* tetrataenite (NiFe), (101)-oriented surface, film thickness 6.2 Å: EAM (force field) surface energy σ 1.5 J/m^2
* CoNiSi2 in Pmc2_1, (110)-oriented surface, film thickness 8.2 Å: DFT-PBE (remark: doubtful: it includes the strain energy of another functional's geometry) surface energy σ 1.8 J/m^2